First-principles data

Task: estimate the ωB97M-V//ωB97X-D3(BJ) result for the gas-phase dissociation Hf(tBu)Cl3⁻ → HfCl3 + tBu⁻ (remark: not checked against measurements).
Answer: dissociation energy at 0 K 3.90 eV